| formula | case | theory | remark | result |
|---|---|---|---|---|
| Al-site P at the symmetric tilt grain boundary with (101) boundary plane and [010] tilt axis in θ-CuAl2 | Γ = 1/0.92 atoms/nm² | RPBE | not checked against measurements; a lower structure of the clean boundary exists | impurity segregation energy at the most favourable site with respect to a substitutional lattice site in bulk CuAl2 (negative = exothermic) -0.19 eV |
| Si substituting for Cu at the coincidence interface of Al-terminated θ-CuAl2(001) with O-terminated α-quartz SiO2(0001) | solute substitution for Cu at a distance of 2.1 Å from the interface plane, one solute per 1.08 nm², 3:5 surface-cell coincidence, 15° rotation, strain on SiO2 3.5% and -0.4% | r2SCAN | not checked against measurements; an idealized interface, with no sites tried inside the SiO2; the partner has distorted | segregation energy relative to a substitutional site in bulk CuAl2 (negative = favorable segregation) -0.18 eV |
| S substituting for Cu at the metastable form of the coincidence interface of Al-terminated θ-CuAl2(001) with Ta-terminated WC-type TaN(0001) | substituting on the most open Cu site, one solute atom per 1.08 nm², matched at 3:15 surface cells, rotated by 15°, TaN strained by 0.1% and -3.7% | r2SCAN | not checked against measurements; an idealized interface, with no sites tried inside the TaN; the clean interface may be only metastable | segregation energy relative to a substitutional site in bulk CuAl2 (negative = favorable segregation) -1.71 eV |
| Cl substituting for Cu at the coincidence interface of Al-terminated θ-CuAl2(001) with two sheets of graphene | substituting for Cu 0.9 Å from the interface plane, one solute atom per 1.08 nm², matched at 3:20 surface cells, rotated by 15°, graphene strained by 3.5% and -0.4% | r²SCAN+rVV10 | not checked against measurements; an idealized interface, with no sites tried inside the graphene; the solute relaxes over 1 Å off that site | segregation energy relative to a substitutional site in bulk CuAl2 (negative = favorable segregation) -2.43 eV |